{"compound": "AlGa3P4", "space_group": "P3m1", "system": "+1.8% shear strain between [0001] and [1-100]", "method": "GGA-PBEsol", "remark": "without LO-TO splitting", "highest-frequency Γ mode without LO–TO splitting [cm⁻¹]": 443}
{"compound": "Li2RhO2F", "space_group": "P-3m1", "method": "optB88-vdW", "remark": "without LO-TO splitting", "highest-frequency Γ mode without LO–TO splitting [cm⁻¹]": 597}
{"compound": "TiMoRu3Ni3", "space_group": "No. 99", "method": "PET-OMat-S (machine-learned potential)", "remark": "without LO-TO splitting", "highest-frequency Γ mode without LO–TO splitting [cm⁻¹]": 243}
{"compound": "AlB3As4", "space_group": "No. 160", "system": "lattice parameters set to AlB3P4 values", "method": "r²SCAN", "remark": "without LO-TO splitting", "highest-frequency Γ mode without LO–TO splitting [cm⁻¹]": 788}
{"compound": "InAsS3", "space_group": "No. 36", "method": "HSE06+D3(BJ)", "remark": "without LO-TO splitting", "highest-frequency Γ mode without LO–TO splitting [cm⁻¹]": 363}
{"compound": "VClBr3", "space_group": "No. 31", "method": "rVV10", "remark": "without LO-TO splitting", "highest-frequency Γ mode without LO–TO splitting [cm⁻¹]": 445}
{"compound": "Na2MgC2O6", "space_group": "No. 166", "method": "MACE-MPA-0 (machine-learned potential)", "remark": "without LO-TO splitting", "highest-frequency Γ mode without LO–TO splitting [cm⁻¹]": 1408}
{"compound": "In4NP2As", "space_group": "R3m", "system": "at 2 GPa", "method": "r²SCAN", "remark": "without LO-TO splitting", "highest-frequency Γ mode without LO–TO splitting [cm⁻¹]": 512}